DFT results

PBEsol gives AuInSTe (I212121) (on the lattice of AgInSTe) a calculated band gap of 0.0 eV.
PBE predicts that FeNiO2 (C2/m) has a calculated band gap of 0.0 eV.
When Bi2O3 (P21/c) is measured, the band gap is 2.85 eV (α, monoclinic). PBE predicts that α-bismuth sesquioxide (P21/c) has a calculated band gap of 2.3 eV.
PBE gives SrBiO2I (Cmcm) a calculated band gap of 2.9 eV.